LiLa$_2$IrO$_6$ (P2$_1$/c, monoclinic), neutral O monovacancy
functional: DFT-r2SCAN
vacancy-induced Δμ$_{tot}$: 0.00 μ_B